Relaxed structures from a DFT study of interstitial Mg at the threading screw (c-type) dislocation in AlN (P63mc)

They can include metastable forms and reference structures, such as a clean host or a free molecule. Learned potentials proposed many of the starting structures, and made any amorphous part.

The defect in the dipole's cell (Al336MgN336, charge -2), relaxed in r2SCAN:
673
Lattice="17.0646 -18.8737 2.4891 20.2065 18.8737 -2.4891 0 0 9.9566" pbc="T T T"
N 26.645 11.688 -1.432
N 15.863 14.319 -1.37
N 17.385 11.668 -1.347
N 23.551 11.707 -1.251
N 20.46 11.701 -1.222
N 18.918 14.411 -1.145
N 22.014 14.411 -1.082
Al 14.231 9.888 -1.012
Al 26.667 9.88 -0.886
N 20.464 17.116 -0.86
Al 15.795 7.224 -0.81
Al 17.35 9.886 -0.767
Al 15.804 12.544 -0.847
Al 25.091 7.211 -0.741
Al 20.446 9.899 -0.658
Al 23.552 9.901 -0.696
Al 25.12 12.582 -0.693
Al 18.89 7.196 -0.633
Al 21.991 7.204 -0.606
Al 18.897 12.596 -0.649
Al 22.006 12.594 -0.595
Al 17.336 15.293 -0.585
Al 17.333 4.508 -0.532
Al 23.532 4.509 -0.48
Al 20.43 4.506 -0.433
Al 20.454 15.288 -0.438
Al 18.876 1.813 -0.192
Al 21.953 1.811 -0.164
Al 25.003 1.789 -0.187
N 4.928 4.515 -0.126
Al 1.825 0.888 0.038
Al 32.86 0.896 0.044
Al 36.003 0.881 0.044
Al 17.311 -0.878 0.126
Al 20.426 -0.881 0.132
Al 4.911 0.885 0.063
N 32.838 4.502 0.096
N 7.985 4.621 0.094
Al 14.12 -0.921 0.216
Al 23.528 -0.884 0.202
Al 7.945 0.929 0.24
N 9.334 2.083 0.169
N 28.067 -2.029 0.322
Al 26.576 -0.938 0.434
N 9.598 7.21 0.415
Al 15.772 -3.579 0.51
Al 6.461 3.599 0.468
N 11.072 -4.502 0.594
Al 25.075 -3.6 0.624
N 29.689 4.448 0.613
N 11.156 4.509 0.598
N 11.153 9.889 0.569
N 29.786 -4.525 0.708
Al 11.056 1.498 0.676
Al 31.32 3.467 0.73
Al 12.67 -3.532 0.827
Al 7.98 6.353 0.814
N 12.705 7.204 0.775
Al 26.613 -6.324 0.947
Al 29.75 -1.331 0.943
Al 9.448 3.776 0.884
N 28.181 7.187 0.854
N 14.258 9.889 0.888
N 7.982 -4.486 1.041
Al 28.115 -3.704 1.049
N 31.518 -1.966 1.013
N 12.862 1.964 1.05
N 26.632 9.88 1.013
N 15.821 12.576 1.048
N 26.563 4.528 1.146
N 14.27 4.555 1.115
N 15.808 7.208 1.091
N 17.361 9.893 1.131
Al 11.133 -6.289 1.167
N 9.566 -1.741 1.208
Al 29.779 6.246 1.213
Al 11.115 6.308 1.181
N 25.056 7.213 1.155
N 20.442 9.905 1.243
N 23.532 9.911 1.204
N 25.095 12.6 1.21
Al 9.57 -8.997 1.296
Al 29.743 -6.305 1.294
N 4.907 -4.471 1.324
N 18.888 7.186 1.266
N 21.972 7.202 1.294
Al 12.671 9.001 1.334
N 18.908 12.612 1.251
N 21.999 12.611 1.304
N 17.366 15.321 1.311
N 17.328 4.475 1.368
N 23.495 4.503 1.421
Al 28.222 8.969 1.445
Al 8.018 -6.303 1.536
Al 9.568 -3.622 1.499
N 6.439 -1.773 1.508
N 34.418 -1.732 1.52
N 20.415 4.482 1.468
Al 14.229 11.687 1.474
N 20.462 15.311 1.461
Al 31.337 -3.681 1.582
N 3.362 -1.765 1.633
N 15.75 1.749 1.606
N 27.946 1.83 1.607
Al 12.696 3.682 1.572
Al 28.137 3.667 1.647
Al 14.23 6.346 1.591
Al 26.637 6.319 1.641
Al 15.786 9.007 1.628
Al 26.655 11.65 1.65
N 18.849 1.772 1.709
N 21.924 1.779 1.738
N 24.932 1.811 1.715
Al 25.096 8.996 1.715
Al 17.347 11.685 1.733
Al 15.793 14.371 1.693
Al 17.327 6.299 1.831
Al 18.891 8.992 1.803
Al 21.993 9.001 1.836
Al 23.553 11.693 1.828
Al 6.473 -3.609 1.897
N 1.823 0.93 1.937
N 35.987 0.941 1.935
Al 15.762 3.608 1.938
Al 20.434 6.299 1.934
Al 23.533 6.311 1.882
Al 20.445 11.697 1.854
Al 18.888 14.396 1.931
Al 3.361 -3.595 2.045
N 17.297 -0.929 2.021
N 20.42 -0.922 2.035
N 4.916 0.933 1.967
N 32.785 1.031 1.981
Al 25.062 3.633 2.025
Al 22.003 14.387 1.995
N 14.091 -0.976 2.136
N 23.536 -0.924 2.111
Al 32.796 -0.885 2.113
Al 29.31 0.624 2.133
N 7.95 0.94 2.102
Al 18.869 3.604 2.108
Al 21.973 3.608 2.136
Al 7.894 -0.888 2.207
Al 10.689 -0.736 2.188
Al 14.123 0.948 2.209
Al 20.448 17.078 2.218
N 15.771 -14.357 2.345
N 18.889 -14.364 2.29
N 18.872 -3.608 2.293
N 21.987 -3.607 2.337
Al 1.804 -0.903 2.326
Al 4.901 -0.908 2.308
N 26.643 -0.95 2.32
Al 35.959 -0.897 2.292
N 15.754 -3.616 2.405
Al 17.301 0.911 2.369
Al 20.403 0.914 2.422
Al 26.44 0.909 2.373
N 10.963 0.982 2.425
N 6.48 3.623 2.373
N 17.328 -11.677 2.481
N 20.437 -11.67 2.473
N 18.881 -8.981 2.519
N 17.323 -6.295 2.502
N 20.433 -6.288 2.468
N 25.099 -3.617 2.529
Al 23.468 0.921 2.457
N 14.209 -11.672 2.641
N 23.529 -11.639 2.61
N 15.773 -8.996 2.615
N 21.986 -8.971 2.57
N 23.547 -6.296 2.588
Al 3.367 1.787 2.637
Al 34.42 1.797 2.643
N 14.212 -6.338 2.687
N 12.643 -3.682 2.732
Al 15.743 -1.767 2.749
Al 18.873 -1.778 2.704
N 9.553 3.694 2.742
N 31.31 3.707 2.652
N 8.026 6.327 2.713
Al 17.331 -15.286 2.811
Al 20.432 -15.29 2.823
N 25.102 -8.988 2.764
N 26.651 -6.318 2.848
Al 21.99 -1.774 2.75
Al 6.442 1.787 2.757
Al 14.227 -15.289 2.926
N 11.075 -11.683 2.941
N 12.644 -8.991 2.859
N 28.185 -3.674 2.943
Al 25.104 -1.772 2.919
N 29.78 -1.156 2.853
Al 4.915 4.491 2.95
Al 18.884 -12.59 3.004
Al 17.333 -4.475 2.987
Al 20.434 -4.47 2.955
Al 9.495 1.847 3.037
Al 15.781 -12.59 3.083
Al 21.976 -12.581 3.072
Al 17.339 -9.893 3.128
Al 20.432 -9.881 3.11
Al 18.887 -7.178 3.084
Al 21.98 -7.169 3.131
N 11.087 -6.302 3.068
Al 23.535 -4.473 3.072
Al 32.899 4.543 3.139
N 11.155 6.278 3.081
N 29.745 6.333 3.111
Al 23.518 -9.863 3.241
N 9.534 -8.99 3.194
Al 15.795 -7.204 3.19
N 29.779 -6.301 3.193
Al 14.247 -4.54 3.181
Al 31.373 1.973 3.218
Al 7.98 4.525 3.225
N 12.705 8.972 3.235
Al 12.669 -12.597 3.303
Al 14.232 -9.892 3.294
Al 25.074 -7.188 3.324
Al 12.736 -1.961 3.325
N 28.192 9 3.345
N 7.96 -6.329 3.436
Al 26.603 -4.509 3.373
N 9.43 -3.726 3.369
Al 28.209 -1.839 3.36
N 14.268 11.665 3.373
Al 26.632 -9.872 3.498
Al 12.681 -7.206 3.463
N 31.348 -3.606 3.469
N 12.665 3.519 3.47
N 28.079 3.826 3.49
N 14.244 6.272 3.486
N 26.591 6.367 3.538
Al 9.565 7.198 3.487
N 15.808 8.973 3.526
Al 11.122 -9.908 3.587
Al 28.186 -7.184 3.622
N 25.072 9.015 3.614
Al 11.122 9.892 3.65
N 17.38 11.667 3.629
N 26.638 11.677 3.55
N 15.869 14.34 3.579
Al 11.105 -4.516 3.658
N 29.685 1.382 3.714
Al 11.072 4.498 3.696
Al 29.757 4.549 3.692
N 17.341 6.269 3.729
N 18.905 8.975 3.702
N 21.99 8.998 3.737
N 23.549 11.71 3.728
Al 9.569 -7.215 3.819
Al 29.732 -4.503 3.784
N 6.436 -3.574 3.806
N 10.972 -1.381 3.793
N 15.777 3.563 3.829
N 20.434 6.28 3.833
N 23.517 6.301 3.782
N 20.46 11.697 3.755
N 18.924 14.399 3.832
N 3.349 -3.568 3.945
N 25.054 3.621 3.919
Al 12.66 7.194 3.866
Al 28.217 7.202 3.927
N 22.018 14.41 3.896
N 32.837 -0.81 4.018
N 18.873 3.576 4.005
N 21.968 3.582 4.034
Al 14.227 9.883 3.968
Al 31.161 -1.785 4.119
N 7.916 -0.869 4.055
N 14.116 0.865 4.124
Al 26.662 9.878 4.095
Al 15.802 12.558 4.119
N 20.481 17.109 4.118
Al 7.971 -4.597 4.156
Al 9.295 -2.059 4.194
N 1.81 -0.872 4.226
N 4.894 -0.873 4.207
N 35.975 -0.864 4.187
N 26.55 0.904 4.241
Al 28.01 2.066 4.184
Al 14.192 4.49 4.169
Al 15.772 7.193 4.168
Al 25.08 7.233 4.239
Al 17.342 9.88 4.209
N 17.297 0.877 4.26
N 20.409 0.883 4.319
N 23.495 0.879 4.342
Al 12.454 1.769 4.289
Al 26.598 4.616 4.263
Al 18.88 7.191 4.344
Al 20.442 9.896 4.32
Al 23.546 9.907 4.283
Al 18.898 12.588 4.328
Al 25.119 12.585 4.286
Al 4.905 -4.501 4.402
Al 17.307 4.496 4.444
Al 21.984 7.206 4.373
Al 22.005 12.595 4.383
Al 17.348 15.276 4.396
N 3.41 1.818 4.536
N 34.535 1.869 4.525
Al 20.426 4.502 4.545
Al 23.53 4.519 4.504
Al 20.459 15.283 4.539
Al 6.44 -1.809 4.643
N 15.808 -1.821 4.645
N 18.897 -1.807 4.603
Al 34.362 -1.782 4.575
Al 15.701 1.805 4.624
N 20.441 -15.255 4.723
N 17.333 -15.246 4.71
Al 3.354 -1.804 4.717
N 22.018 -1.805 4.652
N 6.538 1.812 4.658
N 14.221 -15.221 4.818
N 25.177 -1.798 4.824
Al 18.854 1.81 4.779
Al 21.969 1.814 4.829
Al 25.065 1.833 4.79
N 18.89 -12.568 4.904
N 17.339 -4.501 4.886
N 20.45 -4.491 4.855
N 9.719 1.855 4.896
N 4.955 4.505 4.852
N 15.778 -12.556 4.982
N 21.994 -12.565 4.973
N 17.34 -9.884 5.027
N 20.444 -9.875 5.01
N 18.893 -7.186 4.984
N 22.001 -7.18 5.032
N 23.573 -4.491 4.974
Al 1.847 0.891 5.014
Al 36.038 0.901 5.002
N 32.953 4.679 5.034
Al 17.333 -17.08 5.108
N 23.547 -9.87 5.14
N 15.797 -7.218 5.088
N 14.274 -4.609 5.076
Al 17.352 -0.879 5.094
Al 20.455 -0.878 5.112
Al 4.952 0.882 5.052
Al 33.034 0.954 5.092
N 31.684 2.175 5.052
N 8.067 4.516 5.116
N 12.664 -12.515 5.19
N 14.221 -9.863 5.191
N 25.112 -7.195 5.222
N 12.917 -2.073 5.159
Al 14.308 -0.924 5.242
Al 23.579 -0.866 5.193
Al 8.144 0.921 5.167
N 26.685 -4.505 5.265
N 28.416 -1.776 5.296
Al 15.784 -14.384 5.43
Al 18.885 -14.388 5.368
N 26.665 -9.888 5.396
N 12.657 -7.197 5.364
Al 18.898 -3.571 5.372
Al 22.004 -3.566 5.418
N 9.612 7.196 5.384
N 11.099 -9.871 5.486
N 28.227 -7.206 5.52
Al 20.443 -6.267 5.547
Al 15.799 -3.592 5.47
Al 26.737 -0.857 5.451
Al 29.979 1.499 5.535
Al 6.487 3.581 5.463
N 11.155 9.879 5.548
Al 17.342 -11.689 5.56
Al 20.434 -11.681 5.551
Al 18.891 -8.978 5.596
Al 17.348 -6.28 5.576
N 11.095 -4.499 5.559
Al 25.111 -3.555 5.624
Al 11.186 -1.503 5.649
N 11.18 4.502 5.589
N 29.764 4.6 5.568
Al 14.24 -11.669 5.712
Al 23.518 -11.664 5.697
Al 15.803 -8.998 5.694
Al 21.983 -8.967 5.651
N 9.542 -7.194 5.72
Al 23.544 -6.265 5.667
N 29.803 -4.529 5.676
Al 25.084 -8.977 5.842
Al 14.274 -6.346 5.779
Al 9.585 3.526 5.805
Al 31.453 3.858 5.78
Al 8.022 6.296 5.784
N 12.702 7.19 5.762
N 28.18 7.228 5.831
Al 12.683 -8.992 5.936
Al 26.642 -6.28 5.923
Al 12.804 -3.772 5.862
N 14.26 9.874 5.866
Al 11.129 -11.672 6.023
Al 28.213 -3.561 5.992
N 9.379 -1.961 6.007
N 28.278 2.007 5.99
N 26.639 9.912 5.995
N 15.844 12.536 6.018
Al 11.133 -6.303 6.131
N 7.971 -4.549 6.06
N 31.411 -1.872 6.055
N 14.26 4.486 6.051
N 26.588 4.567 6.149
N 15.804 7.186 6.063
N 25.063 7.229 6.138
N 17.365 9.874 6.107
N 12.679 1.737 6.221
Al 11.113 6.287 6.17
Al 29.78 6.326 6.215
N 18.892 7.181 6.244
N 20.447 9.901 6.221
N 23.536 9.918 6.183
N 18.917 12.6 6.23
N 25.105 12.615 6.185
Al 9.575 -8.994 6.27
Al 29.741 -6.295 6.282
N 4.908 -4.465 6.302
N 17.332 4.478 6.346
N 21.977 7.203 6.273
Al 12.673 8.989 6.313
N 22.007 12.612 6.283
N 17.385 15.297 6.304
N 20.426 4.48 6.445
N 23.51 4.507 6.401
Al 28.223 9 6.427
Al 14.24 11.67 6.446
N 20.475 15.307 6.439
Al 8.014 -6.341 6.537
Al 9.548 -3.682 6.527
Al 31.338 -3.665 6.502
N 34.45 -1.775 6.475
N 6.488 -1.744 6.54
N 15.806 1.777 6.528
Al 12.677 3.62 6.506
Al 14.226 6.302 6.545
N 3.38 -1.763 6.618
N 25.038 1.813 6.646
Al 28.185 3.673 6.566
Al 26.645 6.342 6.638
Al 15.786 8.989 6.601
Al 26.676 11.689 6.629
Al 29.918 -1.026 6.655
N 18.877 1.774 6.679
N 21.968 1.776 6.722
Al 25.103 9.013 6.695
Al 17.361 11.661 6.711
Al 15.838 14.301 6.688
Al 17.33 6.298 6.808
Al 18.897 8.984 6.781
Al 21.998 9.002 6.815
Al 20.455 11.693 6.834
Al 23.563 11.7 6.806
Al 6.48 -3.603 6.876
N 1.869 0.93 6.913
N 4.968 0.934 6.946
N 33.17 0.93 6.931
N 36.087 0.939 6.902
Al 15.771 3.612 6.915
Al 20.44 6.297 6.911
Al 23.542 6.313 6.86
Al 18.909 14.384 6.912
N 17.381 -17.043 7.001
Al 3.367 -3.594 7.027
N 17.344 -0.928 7
N 20.449 -0.923 7.012
Al 25.085 3.61 6.995
Al 22.018 14.388 6.974
N 14.299 -0.941 7.108
N 23.579 -0.928 7.087
Al 32.89 -0.887 7.076
N 30.409 0.678 7.068
N 8.166 0.979 7.087
Al 18.88 3.605 7.081
Al 21.99 3.606 7.114
Al 8.117 -0.945 7.154
Al 11.578 0.706 7.194
Al 14.361 0.885 7.223
Al 20.469 17.076 7.194
N 18.906 -14.363 7.269
N 15.799 -14.343 7.329
N 18.888 -3.607 7.272
N 22 -3.607 7.316
N 26.778 -1.065 7.331
Al 1.822 -0.903 7.304
Al 4.939 -0.907 7.291
Al 35.979 -0.9 7.254
Al 17.346 0.914 7.342
N 20.442 -6.291 7.447
N 15.778 -3.617 7.377
N 11.27 -1.011 7.419
Al 20.437 0.914 7.396
Al 23.573 0.933 7.409
Mg 26.891 1.051 7.388
N 6.504 3.62 7.358
N 17.343 -11.669 7.459
N 20.45 -11.675 7.452
N 18.89 -8.981 7.497
N 21.996 -8.981 7.549
N 17.334 -6.294 7.477
N 25.11 -3.628 7.513
N 23.555 -11.672 7.593
N 14.244 -11.615 7.612
N 15.787 -8.977 7.594
N 23.551 -6.3 7.565
Al 3.404 1.788 7.613
Al 31.669 1.869 7.645
N 31.347 3.723 7.623
N 25.107 -8.998 7.739
N 14.23 -6.319 7.68
N 12.699 -3.696 7.722
Al 18.901 -1.776 7.686
Al 22.017 -1.769 7.727
Al 6.519 1.77 7.692
Al 34.579 1.799 7.672
N 9.613 3.681 7.71
N 8.039 6.338 7.675
Al 17.349 -15.283 7.791
Al 20.45 -15.29 7.801
N 12.654 -8.966 7.838
N 26.658 -6.336 7.815
Al 15.816 -1.783 7.77
Al 14.244 -15.259 7.894
N 11.098 -11.629 7.931
Al 20.446 -4.471 7.933
N 28.235 -3.716 7.876
Al 25.15 -1.76 7.89
Al 4.929 4.484 7.932
Al 18.893 -12.589 7.983
N 11.092 -6.273 8.033
Al 17.348 -4.479 7.962
Al 12.76 -1.853 8.031
Al 15.793 -12.574 8.055
Al 21.989 -12.591 8.054
Al 17.346 -9.887 8.108
Al 20.439 -9.884 8.088
Al 18.894 -7.179 8.062
Al 21.986 -7.176 8.109
Al 23.543 -4.476 8.053
N 11.159 6.301 8.071
N 29.724 6.268 8.119
Al 23.53 -9.883 8.216
N 9.538 -8.958 8.173
Al 15.808 -7.192 8.177
N 29.784 -6.322 8.182
Al 14.277 -4.52 8.209
Al 8.009 4.54 8.155
Al 32.908 4.525 8.164
N 12.709 8.983 8.212
Al 12.721 -12.496 8.298
Al 14.249 -9.858 8.275
Al 25.078 -7.196 8.296
Al 26.625 -4.529 8.319
Al 9.526 1.959 8.295
N 28.191 8.985 8.327
N 14.272 11.665 8.347
Al 12.687 -7.186 8.437
N 7.999 -6.266 8.433
N 31.426 -3.736 8.393
N 9.581 -3.524 8.424
Al 28.133 -1.947 8.433
N 12.816 3.723 8.375
N 14.283 6.328 8.445
Al 26.635 -9.886 8.473
N 29.882 -1.33 8.529
N 28.062 3.569 8.476
N 26.603 6.315 8.531
Al 9.566 7.202 8.47
N 15.819 8.992 8.502
Al 11.128 -9.869 8.572
Al 28.187 -7.195 8.602
N 25.081 9.005 8.592
Al 11.121 9.888 8.627
Al 11.176 -4.498 8.658
Al 29.724 4.428 8.674
Al 11.143 4.518 8.657
N 17.352 6.28 8.71
N 18.911 8.978 8.681
N 21.994 8.997 8.715
Al 9.584 -7.187 8.811
Al 29.762 -4.518 8.756
N 6.466 -3.557 8.767
N 11.282 1.362 8.787
N 15.805 3.576 8.825
N 20.439 6.282 8.81
N 23.522 6.293 8.759
Al 12.677 7.21 8.832
N 3.367 -3.566 8.926
N 25.034 3.57 8.902
Al 28.214 7.178 8.915
N 32.936 -0.871 8.955
Al 29.932 0.575 8.966
N 18.886 3.577 8.981
N 21.964 3.582 9.013
Al 8.05 -4.486 9.116
Al 31.49 -2.016 9.13
N 8.128 -0.863 9.068
N 14.334 0.864 9.068
Al 9.792 -1.765 9.223
N 1.831 -0.874 9.203
N 4.947 -0.872 9.184
N 36.002 -0.87 9.157
N 17.345 0.877 9.24
Al 12.954 2.056 9.196
Al 26.623 4.515 9.209
Al 14.271 4.597 9.169
N 20.407 0.876 9.292
N 23.456 0.862 9.306
Al 4.934 -4.487 9.378
N 26.439 0.742 9.48
N 3.377 1.819 9.511
N 31.375 1.811 9.521
Al 6.544 -1.8 9.561
N 18.862 -1.808 9.586
N 21.976 -1.816 9.627
Al 34.42 -1.794 9.57
N 6.454 1.829 9.587
N 34.462 1.822 9.569
N 20.457 -15.255 9.7
N 17.352 -15.246 9.693
Al 3.387 -1.801 9.688
N 15.728 -1.808 9.672
Al 27.979 1.71 9.675
Al 15.802 1.811 9.667
N 14.242 -15.231 9.804
N 20.43 -4.495 9.834
N 25.061 -1.872 9.787
N 18.892 -12.564 9.883
N 17.311 -4.494 9.865
N 12.55 -1.856 9.89
N 21.998 -12.57 9.953
N 15.78 -12.549 9.956
N 17.331 -9.875 10.007
N 20.439 -9.878 9.989
N 18.879 -7.184 9.963
N 21.987 -7.189 10.008
N 23.537 -4.52 9.953
Al 17.388 -17.081 10.091
N 23.541 -9.877 10.114
N 15.77 -7.19 10.074
N 14.193 -4.514 10.099
N 12.673 -12.527 10.198
N 14.215 -9.861 10.175
N 25.091 -7.221 10.196
N 26.628 -4.59 10.221
Al 18.898 -14.384 10.347
N 12.639 -7.193 10.336
Al 18.878 -3.573 10.35
Al 15.797 -14.373 10.401
N 26.663 -9.889 10.375
Al 21.983 -3.574 10.393
Al 17.341 -11.683 10.537
Al 20.436 -11.682 10.529
N 11.089 -9.885 10.471
N 28.219 -7.213 10.504
Al 20.433 -6.27 10.524
Al 18.886 -8.976 10.575
Al 21.978 -8.972 10.627
Al 17.334 -6.274 10.559
Al 23.529 -6.283 10.643
Al 14.245 -11.667 10.702
Al 23.523 -11.668 10.667
Al 15.791 -8.982 10.676
N 9.543 -7.191 10.708
Al 25.075 -8.991 10.819
Al 14.23 -6.296 10.753
Al 12.674 -8.991 10.916
Al 11.112 -11.7 11.004
N 17.349 -17.052 11.99
